| Compound | Space group | System | Functional | Result |
|---|---|---|---|---|
| SrV2O6 | C2/m | +2.4% biaxial strain in the (010) plane | PBEsol | wavenumber of the lowest-lying optical phonon at the Brillouin zone centre (negative if imaginary) 77.85 cm^-1; ⟨ε∞⟩ 4.769; direction-averaged n(0) 2.184 |
| MnP-type palladium monosilicide | - | under uniaxial strain of -2.4% in the [001] direction | PET-OMat-S (machine-learned potential) | wavenumber of the lowest-lying optical phonon at the Brillouin zone centre (negative if imaginary) 77.75 cm^-1 |
| ordered Cd0.5Hg0.5Se0.5Te0.5 | Pm, monoclinic | under uniaxial strain of -1.6% in the [001] direction | MACE-MPA-0 (machine-learned potential) | wavenumber of the lowest-lying optical phonon at the Brillouin zone centre (negative if imaginary) 21.16 cm^-1 |
| V2Cu | Fmmm | on the lattice of V2Pd | PBEsol | wavenumber of the lowest-lying optical phonon at the Brillouin zone centre (negative if imaginary) 116.5 cm^-1; e-ph coupling constant 0.584; 300 K electron mean free path 3.737 nm |